Calculated properties

Compound, Case, Functional, Remark, Result
amorphous SiO2 slab with 4.1 Si-bound CH3 groups per nm² of surface, "etch step (*O)3Si(CH3) + H2O(g) → (*O)3Si(OH) + CH4(g) (H2O replacing CH3), at the Si that starts bonded to O at 1.61, O at 1.64, O at 1.66 and C at 1.84 Å, whose 1.84 Å bond breaks, 1.45 nm² cell", r2SCAN+rVV10, one patch of a glass that a learned potential made; one site of one small amorphous model, "barrier ZPE correction (referenced to the adsorbed initial state) -0.09 eV; ΔE_ZPE of the transition state vs. separated reactants -0.03 eV; change in zero-point energy upon adsorption, before reaction 0.06 eV"
"clean Si(001)-2×1, strained by +1.5% in its plane", "reaction PH3(g) → PH2* + H* (dissociative adsorption) at the two atoms of one dimer (bare Si and bare Si), 2.44 nm² cell", r2SCAN+rVV10, -, "zero-point vibrational contribution to the activation energy out of the adsorbed precursor state -0.10 eV; ΔE_ZPE of the TS with respect to the separated reactants 0.00 eV; change in zero-point energy on adsorption, before reaction 0.10 eV; ΔZPE of reaction (separated reactants → product) 0.06 eV"
otherwise hydrogen-terminated Ge(110) surface, "reaction GeH4(g) → GeH3* + H* (dissociative adsorption) at two bonded surface atoms (bare Ge and bare Ge), 1.36 nm² cell", r2SCAN+rVV10, -, "zero-point vibrational contribution to the activation energy out of the adsorbed precursor state -0.03 eV; ΔE_ZPE of the TS with respect to the separated reactants -0.01 eV; change in zero-point energy on adsorption, before reaction 0.02 eV; ΔZPE of reaction (separated reactants → product) 0.04 eV"
H-terminated Si(001)-(2×1) except at the reaction site, "reaction BH3(g) → BH2* + H* (dissociative adsorption) at the two atoms of one dimer (bare Ge and bare Ge), 2.36 nm² cell", r2SCAN+rVV10, -, "zero-point vibrational contribution to the activation energy out of the adsorbed precursor state -0.04 eV; ΔE_ZPE of the TS with respect to the separated reactants 0.05 eV; change in zero-point energy on adsorption, before reaction 0.09 eV; ΔZPE of reaction (separated reactants → product) 0.07 eV"